ordered Mg0.75Zn0.25Se (P-43m); HSEsol; computed least direct gap: 3.14 eV; computed band gap with spin-orbit coupling: 3.00 eV; density: 3.78 g/cm³; energy above competing phases: 34 meV/atom
Sc2Ge2S5 (P-3m1); r²SCAN+rVV10; barrier to sliding: 1.58 meV/Å²
Ca3TeSe2 (P-3m1); r²SCAN+rVV10; net moment: 0.0 μB per atom
Hf2Sc3B4N3 (P3m1); r2SCAN meta-GGA; shear modulus: 200 GPa; Young's modulus: 465 GPa
MnCu2N2 (R-3m), double counting: following, kelvin: 600; r²SCAN+DMFT at 600 K, paramagnetic; paramagnet's gap by DMFT: 0.0 eV; largest instantaneous local moment along one axis by DMFT: 2.49 μB
IrHfSc2 (Cmcm), compare: mixture; PBEsol against the same mixture relaxed again; energy in PBEsol above the mixture of its competing phases: 99 meV per atom
Gd8Si4O19 (P21); r2SCAN meta-GGA; volume: 13 Å³ per atom
PdK2Si5S12 (P4/nbm); r2SCAN meta-GGA; bulk modulus: 15 GPa
UTh2Y2O10 (R-3m); r2SCAN meta-GGA; volume: 14 Å³ per atom
LiNiVO4 (lithium nickel vanadate) (P4122); HSE06 hybrid DFT; computed least direct gap: 4.01 eV
InAg3F6 (P42/mcm); r²SCAN+rVV10; density: 6.57 g/cm³; energy above competing phases: 58 meV/atom; cohesive energy: 3.55 eV/atom
NiYGe2 (Cmcm); r2SCAN meta-GGA; energy of formation: -0.7 eV per atom
TiMn2Co4Sb3 (P42/nmc); r2SCAN meta-GGA; density: 8.23 g/cm³; energy above competing phases: 47 meV/atom; cohesive energy: 4.04 eV/atom; states at Fermi level: 0.43 per eV per atom
RhLiP2O7 (P21); r²SCAN+D4; density: 3.73 g/cm³; energy above competing phases: -9 meV/atom
Al2Mg2S5 (P-3m1), substitutional iron on the aluminum site; derived from HSE06, and from the study of a defect (r²SCAN+rVV10, against HSE06's band edges); distance of Fe's acceptor level from the nearer band edge: 1.13 eV
BeRb2H4(001) slab (Pnma); r2SCAN meta-GGA; surface energy: 0.2 J/m²
Hf9Mg6N16(311) slab (C2/m); r2SCAN meta-GGA; surface energy: 1.4 J/m²
double perovskite LuLiCs2Cl6; r²SCAN+rVV10; energy of formation: -2.5 eV per atom
CaCdMn11Al7Si11O48As (P1), neutral vacant oxygen site, in the oxygen-rich limit; r²SCAN+U; defect formation energy: 2.1 eV
SnWO4 (tin tungstate) (P213); HSE06 hybrid DFT; computed band gap: 4.7 eV [measured: optical gap 2.91 eV (β, powder, microcubes)]
Al2TeS2 (I41md); r²SCAN+rVV10; density: 3.24 g/cm³; energy above competing phases: -8 meV/atom; cohesive energy: 4.25 eV/atom
Be2Y2SiO7 (P21); HSE06 hybrid DFT; computed least direct gap: 6.51 eV
Ir5B2P (I4/mcm); r2SCAN meta-GGA; density: 16.58 g/cm³; energy above competing phases: 320 meV/atom; cohesive energy: 6.43 eV/atom; states at Fermi level: 0.56 per eV per atom
TiTh2La2N5 (Immm); GGA-PBEsol; bulk modulus: 157 GPa